DFT results

DFT-PBE gives Cd<sub>3</sub>F<sub>2</sub>Br<sub>4</sub> (I4/mmm) (pressurized to 4.5 GPa) a cell volume per atom of 27.8 Å3/atom. PET-OMat-S (machine-learned potential) gives Ta<sub>2</sub>O<sub>4</sub>Se (C2/m) (pressurized to 6 GPa) a cell volume per atom of 20.4 Å3/atom. DFT-PBE predicts that CuPt (P4/mmm) (pressurized to 4.5 GPa) has a cell volume per atom of 13.6 Å3/atom. PET-MAD-S 1.6 (machine-learned potential) gives Ga<sub>2</sub>Al<sub>2</sub>N<sub>3</sub>P (Pm) a cell volume per atom of 12.8 Å3/atom. DFT-PBEsol predicts that Ti2SiGe (Pmma) (-1% biaxial strain in the (010) plane) has a cell volume per atom of 16.9 Å3/atom. DFT-PBEsol gives ordered W<sub>0.5</sub>Mo<sub>0.5</sub>O<sub>3</sub> (I4/mmm) ((100) in-plane biaxial strain of +1.5%) a cell volume per atom of 14.0 Å3/atom. DFT-PBEsol gives Y<sub>2</sub>MgSnO<sub>6</sub> (P4/mmm) a cell volume per atom of 12.0 Å3/atom. MACE-MPA-0 (machine-learned potential) gives Mn2HF (P-4m2) (remark: doubtful: it relaxed to a cell whose proportions differ from the given one's by over 8%) a cell volume per atom of 14.6 Å3/atom. PW91 predicts that InCuO (Cmme) has a cell volume per atom of 18.0 Å3/atom. optB88-vdW gives PbGe<sub>5</sub>C<sub>2</sub> (P3m1) a cell volume per atom of 21.8 Å3/atom. MACE-MPA-0 (machine-learned potential) predicts that Ba<sub>2</sub>SrTi<sub>3</sub>O<sub>9</sub> (Cmmm) (+2.4% [100] uniaxial strain) has a cell volume per atom of 13.0 Å3/atom. rev-vdW-DF2 gives Ge<sub>2</sub>VSbTe<sub>5</sub> (P3m1) a cell volume per atom of 27.8 Å3/atom.